First-principles data

Formula, Symmetry, Case, Method, Result
ordered Mg0.2Zn0.8Pt, P4/mmm, "(110) surface, 8.1 Å thick", DFT (PBEsol), surface energy σ 1.84 J/m^2
Mg2Cd3STe4, Cm, -, DD-PBE0, calculated largest spacing between adjacent energy levels near the Fermi level 2.056 eV; calculated occupied-unoccupied gap 2.056 eV
Y3IrPd2Al3, P31m, "neutral antisite aluminum on the yttrium sublattice, 27-atom supercell", SCAN+rVV10, D(E) averaged from about 0.4 eV below to about 0.4 eV above E_F 0.627 states/eV per atom
Pt3Au2, -, "(0001) film, ~12 Å thick ({111} of the parent cubic lattice), outermost Pt replaced by Pd", HSEsol, D(E) averaged from about 0.2 eV below to about 0.2 eV above E_F 0.424 states/eV per atom